Task: estimate the DFT (PBEsol) result for monoclinic CsRbAu2Te2 in P2/m (2 + 2 superlattice).
Answer: average distance from Rb to its 12 nearest neighbors 3.883 angstrom and average distance from Cs to its 12 nearest neighbors 3.920 angstrom